Simulation summary

We ran PBEsol on HSE06 geometries on N replacing O next to Zn replacing In in bixbyite indium(III) oxide in Ia-3 (charge +2, spin 1, on the In site with 6 O at a mean 2.19 Å, about C1 symmetry, nucleus: In with 5 O at 2.10 to 2.17 Å, 2.64 Å from the atom with the most spin) (remark: the isotropic part lacks core polarization) and found that its isotropic ¹¹⁵In hyperfine coupling a is 30.2 MHz and its axial ¹¹⁵In hyperfine coupling b (A∥ = a + 2b) is 5.78 MHz.
When N replacing P next to a P vacancy defect in ZB indium(III) phosphide (charge 0, spin 1/2, about C1 symmetry, nucleus: In with 1 N at 2.25 Å and 2 P at 2.64 Å, with the most spin) is calculated with r2SCAN on HSE06 geometries (remark: this charge is never the stable one; the isotropic part lacks core polarization; in a test radical the isotropic part was over 25% off the all-electron value), the isotropic ¹¹⁵In hyperfine coupling a is 3423 MHz and the axial ¹¹⁵In hyperfine coupling b (A∥ = a + 2b) is 84.1 MHz.
We ran HSE06 on N replacing O next to an In vacancy defect in IGZO in P2/m (Ga and Zn ordered in rows, charge +1, spin 1/2, on the In site with 6 O at a mean 2.19 Å and the O site with 1 Ga and 3 In at a mean 2.15 Å, about C1 symmetry, nucleus: In with 6 O at 2.13 to 2.42 Å, 2.84 Å from the atom with the most spin) (remark: the isotropic part lacks core polarization) and found that its isotropic ¹¹⁵In hyperfine coupling a is 18.6 MHz and its axial ¹¹⁵In hyperfine coupling b (A∥ = a + 2b) is 1.91 MHz.
We ran r2SCAN on HSE06 geometries on an In substitutional next to a Se substitutional in c-silicon (charge 0, spin 1/2, about C3v symmetry, nucleus: In with 3 Si at 2.51 Å and 1 Se at 2.74 Å, part of the defect, 4.12 Å from the atom with the most spin) (remark: probably depends on the cell's size; the isotropic part lacks core polarization; in a test radical the isotropic part was over 25% off the all-electron value) and found that its isotropic ¹¹⁵In hyperfine coupling a is 21.3 MHz and its axial ¹¹⁵In hyperfine coupling b (A∥ = a + 2b) is 5.79 MHz.